orthorhombic Co2Si5O12 (space group P222) was studied in r2SCAN+U, where its ρ equals 2.82 g/cm³ and its formation energy ΔEcp relative to the most competing phases equals 58 meV per atom. Within hybrid DFT (HSE06), tetragonal ErLiO2 (space group I4/mcm) (remark: 4f levels left out) is found to have a calculated smallest valence-to-conduction band separation at the same k-point of 2.79 eV.